Simulation summary

polar orthorhombic ZrO2 (S.G. 29, Pca21), 1.56% O site vacancies, uncompensated, film normal (111), 0% biaxial strain, Zr32O63 supercell, collective polarization reversal through Pbcm (No. 57), oxygen crossing the cation planes / r2SCAN+rVV10 (remark: not checked against measurements) / transition-state energy for polarization switching, relative to the initial polar state: 125.1 meV per formula unit / energy difference between the reversed and initial states at fixed dopant positions: 0.1 meV per formula unit / spontaneous polarisation along c, taken as half the switched charge: 65.4 μC/cm2 / out-of-plane component of the spontaneous polarization (P_s): 38.2 μC/cm2
SiH3N(CH3)2 adsorbed on Si-terminated tetragonal MoSi2(112) precovered with 1.8 C6H6 per nm², A = 1.65 nm² / rev-vdW-DF2 (remark: an adsorbed state may be short-lived) / net Bader charge of the adsorbate: -0.04 e / adsorption-induced work function shift Δφ: -0.42 eV / upper end of the adsorbate's harmonic vibrational spectrum: 3058 cm⁻¹
amorphous indium zinc oxide with an atomic In:Zn ratio of 5:1, In atom (neighbours O at 2.13, 2.17, 2.19, 2.20 and 2.37 Å; H at 1.91 Å; nearest metal Zn at 2.75 Å; 1.91 Å from the defect) at interstitial H (charge -1; as H on metal; nearest metals In at 1.9 Å, In at 1.9 Å, In at 3.2 Å, In at 3.2 Å and In at 3.5 Å) / r2SCAN (remark: such values missed their lab check, which had only other elements; a learned potential made the glass; usually not the lowest form at this charge; includes a lasting rearrangement of the glass) / ¹¹⁵In NMR quadrupolar coupling parameter C_Q: 193 MHz / electric-field-gradient (EFG) asymmetry η: 0.70
amorphous InGaZnO4 cooled from the melt at 3 K/ps, O atom (bonded to 2 Ga and 1 Zn; 2.56 Å from the defect) at interstitial H (charge +1; as a hydroxyl; nearest metals Ga at 2.3 Å, Ga at 2.6 Å, In at 2.8 Å, Zn at 2.9 Å and In at 3.0 Å) / LAK on r2SCAN geometries (remark: such values missed their lab check; a learned potential made the glass; includes a lasting rearrangement of the glass) / ¹⁷O quadrupolar coupling constant C_Q: 4.37 MHz
wurtzite GaN (space group P63mc), Be on Ga's site next to a vacancy of Ga, net spin 1 μB at charge +1 and 0 μB at charge 0, in a metastable form at charge 0 / HSE06 (remark: the same atoms are lower as another defect; such energies were too low in their lab check) / vertical optical emission energy, conduction band to defect, charge +1 before capture: 0.81 eV / vertical photoionization energy for electron emission from charge state 0: 2.18 eV / vertical transition energy for radiative hole capture, initial charge state 0: 1.03 eV / E_abs for hole photoemission to the valence band from q = +1 (vertical): 2.41 eV
SiHMe3 adsorbed on hydroxylated β-Ga2O3(010), with 5.8 terminal OH and 5.8 bridging OH per nm², coverage 0.73 per nm², intact / HSE06-D3//r2SCAN+rVV10 (remark: not checked against measurements) / energy of adsorption, negative when adsorption is favorable: -0.66 eV
boron nitride (space group #216), C_N-Mg_B, charge +1, spin 1/2, about C1 symmetry, nucleus: N with 4 B at 1.55 to 1.57 Å, 2.39 Å from the atom with the most spin / HSE06 (remark: probably depends on the cell's size) / smallest-magnitude principal value of the ¹⁴N hyperfine tensor: 0.88 MHz / principal component of A(¹⁴N) with the second-largest magnitude: 0.94 MHz / largest-magnitude principal value of the ¹⁴N hyperfine tensor: 12.7 MHz / core-polarization correction to the ¹⁴N Fermi-contact hyperfine coupling: -3.83 MHz
TiN (space group Fm-3m), (153) surface, unreconstructed, vicinal to Ti-ended (111), lowest-energy edge termination in PBEsol at midway chemical potentials, whose least coordinated atom is Ti with 3 neighbours, with 1 more N atom per period than the crystal and its terraces would have / LDA on rescaled PBEsol geometries (remark: not checked against measurements) / surface energy (chemical potentials midway between the pure elements' limits): 3.19 J/m²
reaction Si3H8* + F* -> SiH3SiH2SiH2* + HF* on silicon-terminated ZrSi2(021) (axis order c < a < b) / harmonic transition-state theory on optB88-vdW//rev-vdW-DF2 (remark: the same calculation in rev-vdW-DF2 missed its lab check on barriers; the path may rise further; a lower path, on which other bonds change too, may exist; only an estimate, as no saddle converged) / log10 k_b (s⁻¹ per site, unit coverages) at 300 °C: 8.4
the gas-phase ligand exchange MoHCl4 + BH3 → MoH2Cl3 + BH2Cl / PBE0-D3(BJ)//ωB97X-D3(BJ) (remark: not checked against measurements) / heat of reaction ΔH at 298 K: -51.5 kJ mol⁻¹
bare AlN(10-10), ordered monolayer of the phosphonic acid C2H7O3P (R-PO(OH)2 → RPO3H* + H*, R = ethyl, H* on a surface anion), 3.24 molecules per nm², 1 per cell / r2SCAN+rVV10 on rev-vdW-DF2 geometries (remark: not checked against measurements; protons moved, so the layer isn't quite the equation's product) / average reaction energy per adsorbate (uncoated surface and gas as reference, negative = favourable): -7.13 eV
baddeleyite (zirconium oxide), Si_Zr-Y_Zr, charge 0, spin 1/2, about C1 symmetry, nucleus: O with 3 Zr at 2.10 to 2.22 Å and 1 O at 2.18 Å, 2.18 Å from the atom with the most spin / r2SCAN on HSE06 geometries (remark: a lower, rearranged state exists) / C_Q(¹⁷O): -6.03 MHz / atomic spin population (Voronoi partitioning): 0.354 electrons